When a lone Zr adatom at a step of V(110) whose edge runs along a close-packed row is calculated with transition-state theory on PBEsol (remark: the same calculation in r2SCAN+rVV10 missed its lab check on barriers), the single-path rate of terrace migration by hopping at 25 °C is 3.3e+10 s⁻¹ and the single-path rate of terrace migration by hopping at 100 °C is 7.6e+10 s⁻¹.
When outward F diffusion at the Si-terminated h-MoSi2(10-11) surface (subsurface (up to 2.15 Å deep) → surface, most stable site of each, for the weakest-bound F at 5.6 atoms/nm² (4/cell), others still adsorbed) is calculated with BEEF-vdW on rescaled rev-vdW-DF2 geometries (remark: not checked against measurements; metastable, as a structure with a displaced host atom lies lower; the saddle leads to a state with another adatom moved; not the effective barrier, as the route passes a lower minimum that would trap the atom), the transition-state energy relative to the initial state, excluding zero-point energy is 0.22 eV.
We ran PBEsol on the solute Sb on the (100) surface of Cu (Fm-3m, #225) (substitutional Sb on a mid-terrace top-layer Cu site of unreconstructed vicinal (9 -1 1), 11.4 Å wide terraces, one Sb every 7.6 Å along the [011] step direction) (remark: converged only to about 0.04 eV) and found that its work-function shift Δφ with respect to the clean surface is 0.01 eV.
We ran HSE06 on a cobalt substitutional on titanium in rutile TiO2 (total magnetization (μB): 4 for q = -1, 3 for q = -2) (remark: the spin is unsure; depends on the cell's size; such values missed their lab check) and found that its structural relaxation energy of the q = -1 state from the atomic positions of the q = -2 state is 0.81 eV, its Huang–Rhys factor on the q = -1 potential energy surface, starting from the q = -2 structure is 19, its 1D effective phonon energy ħΩ, charge -1, -1/-2 CCD is 33 meV, its structural relaxation energy of the q = -2 state from the atomic positions of the q = -1 state is 0.80 eV, its Huang–Rhys factor on the q = -2 potential energy surface, starting from the q = -1 structure is 19 and its 1D effective phonon energy ħΩ, charge -2, -1/-2 CCD is 33 meV.
We ran r²SCAN on the magnesium-sulfur pair (Mg_B–S_N) in BN (F-43m, #216) (charge 0, atom: S with 3 B at 1.78 Å and 1 Mg at 2.16 Å, part of the defect) and found that its ground-state q_Bader(S) is -1.38 e.
When the indium-tin pair (In_Hf–Sn_Hf) in monoclinic HfO2 (charge 0, spin 1/2, about C1 symmetry, nucleus: O with 3 Hf at 2.04 to 2.19 Å, 2.68 Å from the atom with the most spin) is calculated with PBEsol on HSE06 geometries (remark: a lower, rearranged state exists; the sign means little, as η is near 1), the ¹⁷O C_Q is -1.48 MHz.
When N adatom on Rh(111) with a preadsorbed methylcyclopentadienyl coverage of 1.9 nm⁻² (slab area 1.57 × 10⁻¹⁴ cm² per cell) is calculated with rev-vdW-DF2, the total net Bader charge summed over the adsorbate atoms is -0.72 e, the adsorbate-induced work function change is 0.03 eV and the harmonic ν_max of the adsorbate is 519 cm-1.
When a silicon vacancy (V_Si) in the vicinity of the Si(111)-SiO2 interface (4.9 Å inside the Si as measured from interface 1, site with 4 bonds to Si, E_F = 0 (VBM of Si), relative to elemental Si) is calculated with HISS (remark: one site in one model; the defect moves or rebonds away from this site; not checked against measurements), the ΔE_f, charge state -2 is 6.84 eV.
When an osmium substitutional on aluminum in sapphire (Al2O3) (lowest-energy configuration for each charge state) is calculated with HSE06 (remark: the supercell may bias an open shell's anisotropy; not checked against measurements), the algebraically smallest eigenvalue of P_ij, the elastic dipole tensor, in the 0 charge state (positive if the crystal expands) is 11.8 eV, the intermediate eigenvalue of the elastic dipole tensor in charge state 0 (positive for lattice expansion) is 12.2 eV and the highest principal component of the elastic dipole tensor, P_max (charge state 0, positive for expansion of the host) is 12.2 eV.
When V_O in a-In-Ga-Zn-O (In:Ga:Zn = 1:2:1) (averaged over 4 sites whose O site has 2 Ga and 1 Zn neighbours) is calculated with HSE06 (remark: a learned potential made the glass; not checked against measurements; the RPA puts such levels lower in energy), the transition level ε(+2/0) measured down from the CBM is 0.20 eV and the trap depth below E_C of the (+2/0) level, after any downhill migration hop in each charge state is -0.19 eV.
We ran rev-vdW-DF2 on subsurface interstitial H under the Mo(111) surface (the most weakly bound atom of an adsorbed layer of 9.7 H atoms/nm² (5 per cell), with the others left on the surface, most stable site 2.15 to 4.3 Å deep) (remark: this method missed its lab check on pure metals) and found that its energy with respect to surface-adsorbed H is 0.95 eV.
We ran rev-vdW-DF2 on solid Mg2(thd)2(dmamp)2 (molecular crystal, sp. gr. P-1, Z(primitive) = 1) (remark: this method missed its lab check on differences between like compounds; melting and decomposition are ignored; this method overstates metal-organics' vapor pressures, on average over tenfold; a very soft mode may overstate the entropy and pressure; this functional's sublimation energies depend on the pseudopotentials) and found that its decadic logarithm of the saturation pressure p_sat in Pa at 25 °C is -8.6, its decadic logarithm of the saturation pressure p_sat in Pa at 150 °C is 0.2, its decadic logarithm of the saturation pressure p_sat in Pa at 200 °C is 2.4, its decadic logarithm of the saturation pressure p_sat in Pa at 250 °C is 4.1 and its temperature for a sublimation pressure of 1 Torr is 467 K.
When a silicon vacancy (V_Si) in the vicinity of the Si(001)-Al2O3 interface (0.4 Å into the Si from interface 2, the lower (001) face of Si against Al2O3, at a site bonded to 2 O + 2 Si, Fermi level at the VBM of Si, against Si) is calculated with HSE06 (remark: one site in one model; includes a wider rearrangement of the stack; not checked against measurements), the ΔE_f, charge state -2 is 4.56 eV.
We ran a mean-field microkinetic model on RPBE//rev-vdW-DF2 (worse than guessing on published processes) on thermal atomic layer deposition of CoAl on the Al/Co-terminated CoAl(110) surface using sequential cobaltocene, AlCl3 and H2 pulses (doses: 10 Pa for 2 s then 100 Pa for 10 s then 100 Pa for 10 s, with 5 s purges) (remark: this model missed its lab check; the model has no sink for the precursor's carbon, so any that stays limits growth; no growth of CoAl; that may be false, as this functional puts deposition too far uphill) and found that its net Al GPC at 300 °C is 0.00 atoms/nm² and its net Co GPC at 300 °C is 0.00 atoms/nm².
When an O atom (bonded to 1 Zn at 1.84 Å, 1 Ga at 1.86 Å and 1 In at 2.17 Å; 3.8 Å from the defect's centre; 1.8 Å into the amorphous In3GaZn2O8 from the interface) at an In vacancy with added 2 H (charge -1; 2.0 Å into the amorphous In3GaZn2O8 from the interface) in a stack of a-Al2O3/a-In3GaZn2O8 stack is calculated with r2SCAN ΔSCF on HSE06 geometries (remark: atoms' shifts narrowly missed their lab check; one small model of the interface), the O 1s binding energy shift relative to the average inside the defect-free amorphous In3GaZn2O8 is -0.70 eV.
We ran DD-PBE0 on HSE06 geometries on W on Ga's site in InGaZnO4 (P2/m) (Ga and Zn ordered in rows, charge +2, spin 1/2, about Cs symmetry, nucleus: Ga with 5 O at 1.85 to 2.14 Å, 3.4 Å from the atom with the most spin, mean of 2 alike) (remark: sensitive to the k-mesh; the isotropic part lacks core polarization) and found that its gallium-69 contact hyperfine constant is 17.0 MHz and its ⁶⁹Ga anisotropic hyperfine parameter b (A∥ = a + 2b) is 0.78 MHz.
When the reaction Al(Me-amd)(CH3)2* → Al(Me-amd)(CH3)* + CH3* on Al-terminated NiAl(100) (Me-amd: N,N'-dimethylacetamidinate) is calculated with harmonic transition-state theory on rev-vdW-DF2 (remark: this method missed its lab check on barriers; close to its periodic image, so may depend on the cell's size), the 200 °C forward rate constant, log10(k/s⁻¹) is 8.1, the 300 °C forward rate constant, log10(k/s⁻¹) is 9.0, the 400 °C forward rate constant, log10(k/s⁻¹) is 9.7, the log10 of the reverse rate coefficient in s⁻¹ per surface site at 300 °C, for unit coverages of the reacting species is 3.2 and the log10 of the reaction probability per incident gas molecule at 300 °C is 0.0.
When the reaction F(g) → F(surface) on initially bare Au(100), after adsorbing 8.9 F per nm² (1.34 nm² cell) is calculated with RPBE//r2SCAN+rVV10 (remark: r2SCAN+rVV10 missed its lab check; a rebuilt layer, which a real surface needn't reach), the mean energy of reaction for building up this coverage from zero is -2.48 eV.
When an N atom (in C9H17N2Zr; bonded to 2 C and Zr; accepting an H bond from N; one of 2 alike) of the adsorbed product of the step N-H* + ZrCp(NMe2)3 → N-Zr(C5H5)(NMe2)2* + HNMe2 on AlN(10-10) slab with each top Al terminated by a single NH2 and each top N by a single H (adsorption density 1.08 nm⁻²) is calculated with r2SCAN ΔSCF on r2SCAN+rVV10 geometries (remark: not checked against measurements; the product may have lower forms), the N 1s core-level binding-energy shift relative to N bonded to 2 C and Zr in gaseous ZrCp(NMe2)3, averaged over 3 such atoms is -1.51 eV, the initial-state part of the N 1s shift (relative to N bonded to 2 C and Zr in gaseous ZrCp(NMe2)3, a mean over 3 such atoms) is -0.65 eV and the final-state (screening) part of the N 1s shift (relative to N bonded to 2 C and Zr in gaseous ZrCp(NMe2)3, a mean over 3 such atoms) is -0.86 eV.
We ran r2SCAN+rVV10 on a C atom (bonded to 3 H and C; one of 2 alike) of intact adsorbed AlMe2(OiPr) on bare β-Si3N4 (0001) surface (adsorption density 0.67 nm⁻²) (remark: the surface is metastable, as it has a lower form; at best metastable, as a reacted form is lower) and found that its carbon–hydrogen bond length is 1.09 Å, its C–C bond length is 1.51 Å and its z − z(top heavy atom of the adsorbate-free surface) is 3.0 Å.
We ran PBEsol ΔSCF on r2SCAN+rVV10 geometries on a surface O atom (bonded to H and 3 La, and to Zr of the adsorbate; donating an H bond to N; 0.1 Å below the adsorbate-free surface's top heavy atom) beside the adsorbed product of the step O-H* + Zr(NMe2)4 → O-Zr(NMe2)3* + HNMe2 on hydroxyl-covered hexagonal La2O3(0001) bearing 10.0 OH groups per square nanometer (adsorption density 0.83 nm⁻²) (remark: its lab check passed, but had no case like this; one of several forms of this termination; the surface is metastable, as it has a lower form; the substrate's O line converged slowly; the product may have lower forms; a little less sure, as it converged slowly) and found that its binding energy offset of the oxygen 1s photoemission peak from the substrate's own peak is 1.79 eV.
We ran r2SCAN+rVV10 on a shorted capacitor of tetragonal (P4mm) PbTiO3 (001) on SrO-ended SrRuO3(001) and under Au(001) (17 cation planes terminated by TiO2, cubic perovskite SrRuO3 and fcc Au electrodes strained to the film, abrupt, single domain, P pointing away from the top electrode after spontaneous back-switching from the opposite direction) (remark: the same calculation in HSE06 missed its lab check; the top electrode is strained by up to 5.7%; sensitive to the k-mesh; carriers spilled into the film in r2SCAN+rVV10, so barriers and fields reflect a pinned band edge, not the interface) and found that its n-type SBH (polarization away from the interface) is 0.94 eV, its n-type Schottky barrier with polarisation pointing towards the interface is -0.29 eV, its p-type Schottky barrier with polarisation pointing away from the interface is 1.02 eV and its hole SBH at the interface on the head side of the polarization vector is 2.26 eV.
We ran r2SCAN+rVV10 on a gain peak (mostly the symmetric B-H stretch of BH2 bonded to Si) in the infrared difference spectrum (after less before, reacting groups only, field normal to the surface, 20 cm-1 line width) of the step BH3(g) → BH2* + H* (at the two atoms of one dimer (bare Si and bare Si)) on clean Si0.5Ge0.5(001)-2×1 slab (computational cell 2.5 nm² in area) (remark: not checked against measurements; the product may have lower forms) and found that its increase in infrared intensity per cell (equivalent single line of the same height) is 27 km/mol.
We ran DD-r2SCAN on an antimony substitutional on yttrium in C-type Y2O3 (Y site surrounded by 6 O atoms averaging 2.28 Å away, m_tot(q = -2) = 0 μB, m_tot(q = -3) = 1 μB) (remark: a lower electronic state was found; it has rearranged away from the named sites; one charge is never the lowest (negative U); one vibration describes it poorly; such values missed their lab check) and found that its Huang–Rhys factor on the q = -2 potential energy surface, starting from the q = -3 structure is 98, its 1D effective phonon energy ħΩ, charge -2, -2/-3 CCD is 19 meV and its 1D effective phonon energy ħΩ, charge -3, -2/-3 CCD is 18 meV.
We ran ωB97X-D3(BJ) on the product complex of the gas-phase ligand exchange Ir(hfac)(CO)2 + SiH2Cl2 → IrCl(CO)2 + SiH2ClOC(CF3)(CHC(CF3)(O)) (singlet; hfac: hexafluoroacetylacetonate) and found that its separation of the silicon and oxygen atoms between which the reaction forms a bond is 1.80 Å and its Mayer bond order of the Si–O bond formed in the reaction is 1.44.
When the O atom (of those within 4 Å) whose 1s level changes most at interstitial H (charge -1) in amorphous phase of In-Ga-Zn-O with 2:1:1 cation stoichiometry is calculated with LAK on r2SCAN geometries (remark: such values missed their lab check; a learned potential made the glass; some sites aren't minima in HSE06; some sites include a lasting rearrangement of the glass; most sites probably have a lower form), the average magnitude of C_Q = e²qQ/h for ¹⁷O across 32 sites is 3.47 MHz, the unsigned ¹⁷O QCC (C_Q), min. over 32 sites is 1.31 MHz, the largest absolute ¹⁷O quadrupole coupling constant C_Q among 32 sites is 5.21 MHz, the variability (1 SD) in the magnitude of the ¹⁷O QCC (C_Q) across 32 sites is 1.14 MHz and the absolute value of C_Q(¹⁷O), averaged over the 6 sites with 2 In + 1 Zn coordination is 3.91 MHz.
We ran optB88-vdW//rev-vdW-DF2 on the reaction SiCl2* → SiCl* + Cl* on Ni/Si-terminated NiSi(111) precovered with 3.5 Cl per nm² (slab area 1.16 × 10⁻¹⁴ cm² per cell) (remark: the same calculation in rev-vdW-DF2 missed its lab check on clean surfaces' barriers; the saddle has no imaginary mode on a rigid slab; the surface itself rearranges) and found that its activation energy from the adsorbed reactant is 0.28 eV, its reverse barrier referenced to the products adsorbed separately is 0.85 eV and its TS energy shift, covered minus clean surface, gas-referenced is 0.44 eV.
We ran r2SCAN ΔSCF on r2SCAN+rVV10 geometries on a C atom (bonded to H and 2 C; one of 2 alike) of intact adsorbed benzotriazole on clean (100) surface of silicon with p(2×2) ordering of buckled dimers (adsorption density 0.85 nm⁻²) (remark: not checked against measurements; less sure, as electrons probably drifted into a level that the hole pulls down) and found that its core-level C 1s binding-energy shift (relative to C bonded to H and 2 C in gaseous benzotriazole, a mean over 2 such atoms) is -0.53 eV and its final-state (screening) part of the C 1s shift (relative to C bonded to H and 2 C in gaseous benzotriazole, a mean over 2 such atoms) is -1.82 eV.
When an O atom (neighbours Ga at 1.82 Å (which has 4 O), Ga at 1.83 Å (4 O), Zn at 1.96 Å (4 O)) in amorphous GaZnO_x (Ga/Zn = 1/1) (pristine, quenched model 3, 1 eV broadening, energies calibrated against the measured ZnO peak) is calculated with r2SCAN with half a core hole (remark: not checked against measurements; a learned potential made the glass), the absolute height of the 1st of 2 peaks in the oxygen K-edge absorption spectrum is 1.24 Mb and the maximum cross-section σ_max of O K-edge absorption peak 2 of 2 is 1.40 Mb.
When polar orthorhombic (Pca21) Hf0.5Zr0.5O2 with Gd on 12.5% of the cation sites and compensating vacancies on 3.12% of the O sites (epitaxial constraint: polar phase (111), biaxial strain 0%, orientation of lowest energy for this phase, 1 SQS, Hf14Zr14Gd4O62) is calculated with LDA (remark: not checked against measurements), the total energy difference with respect to the Pca2_1 ferroelectric film is 0.0 meV per formula unit.
We ran rev-vdW-DF2 on N2_ads on iridium (100) (remark: this method missed its lab check) and found that its ΔE_ads (negative for stable adsorption) is -0.70 eV and its formation energy ΔE_f with respect to gaseous NH3 and H2 is 0.99 eV.
When inward migration of atomic boron at the (100) surface of tungsten (B areal density 1.2 nm⁻², from the energetically preferred site in the top 2.15 Å to that 2.15–4.3 Å below the surface) is calculated with rev-vdW-DF2 + harmonic transition-state theory (remark: not checked against measurements; a host atom moved far off its site; a lower route may have been missed), the lg(k/s⁻¹) at 200 °C is -22.3, the lg(k/s⁻¹) at 300 °C is -16.2 and the lg(k/s⁻¹) at 400 °C is -11.9.